- clean GaP (110), neutral As atom on P's site, surface supercell of 1.25 nm²: ωB97M-V//r²SCAN+rVV10 (remark: r2SCAN+rVV10 missed its lab check) surface segregation energy from the 6th atomic layer, negative if favorable -0.24 eV, total-energy difference E_2nd layer − E_6th layer -0.01 eV, E_seg(6→3), negative = favourable -0.04 eV, fourth-layer segregation energy, referenced to the sixth layer, negative if favourable 0.00 eV
- Re on Ni's site in amorphous Ni55W45, mean over sites: r2SCAN (remark: not checked against measurements; a learned potential made the glass; only 2 sites gave a value; sites were chosen for an easy hop of the host's atom) impurity–vacancy binding energy with a neighboring V_Ni (positive values mean attraction) 0.00 eV
- bare Mo(110), band of the wag of NH2 bonded to two Mo (mixed with the twist of NH2 bonded to two Mo; the lower in wavenumber of 2 such; one mode per cell) at the reacting site after the step N2H4 → NH2* + NH2* (N2H4 dissociates at its N-N bond), 1.1 nm² cell: PBEsol (remark: not checked against measurements; the product may have lower forms) absolute IR intensity A per cell (E-field perpendicular to the surface) 0.0 km/mol
- hexagonal Ta₂AlC (space group #194), Si diffusion via vacancies, replacing aluminum, with an aluminum-site vacancy as its partner: PBEsol on r²SCAN geometries (remark: not checked against measurements) solute–vacancy binding energy (positive = attractive) 0.18 eV
- amorphous GaZnO_x (Ga/Zn = 1/2), O atom (bonded to 1 Ga and 3 Zn; 3.54 Å from the defect) at interstitial H (charge -1; as a hydroxyl; nearest metals Zn at 2.3 Å, Zn at 2.4 Å, Zn at 2.6 Å, Zn at 2.7 Å and Ga at 3.0 Å): LAK on r²SCAN geometries (remark: such values missed their lab check; a learned potential made the glass; metals trap two of the electrons, and in HSE06 such forms are almost never as stable as charge +1; includes a lasting rearrangement of the glass; the sign means little, as η is near 1) electric quadrupole coupling constant C_Q of the O-17 nucleus 2.23 MHz
- θ-CuAl₂ (112)[11̄0] symmetric tilt grain boundary with Ta replacing Cu, with 1.21 solute atoms per square nanometre: PBEsol + Landauer transport (remark: the same calculation in r2SCAN missed its lab check on pure metals' clean boundaries; may include another fault beside the boundary; a lower structure may exist; may not be converged) ΔRA relative to the clean boundary 0.295 fΩ m², areal resistance 0.811 fΩ m², mean electron reflectivity 45.5 %, G/A (Landauer) 0.5607 ×10¹⁵ S/m²
- C-doped monoclinic ZrO₂ (P21/c) with C on 1.56% of anion sites and charge-compensating vacancies on 1.56% of O sites, supercell of Zr₃₂CO₆₂, σij = 0 for all components: HSE06 (remark: not checked against measurements) short lattice constant of the pseudocubic cell 5.158 Å, median of the three pseudocubic lattice parameters 5.200 Å, longest cell edge in the pseudocubic setting 5.330 Å
- amorphous GaZnO_x (Ga/Zn = 5/1), O atom (bonded to 3 Ga; 3.09 Å from the defect) at an O vacancy with one H 2.4 Å away (charge -1; as H on metal; the missing O was bonded to 3 Ga; the metals nearest to the vacant site are Ga at 1.5 Å, Ga at 1.7 Å, Ga at 2.1 Å, Ga at 3.1 Å and Zn at 3.4 Å): r2SCAN (remark: not checked against measurements; a learned potential made the glass; metals trap two of the electrons; without the cell's charged background, about 0.2 eV higher per unit of positive charge; with the core hole its sign may differ) O 1s binding energy shift in the initial-state approximation, relative to the O mean in the pristine film -0.12 eV, initial-state O 1s core-level binding energy shift relative to the same atom in the defect-free structure -0.11 eV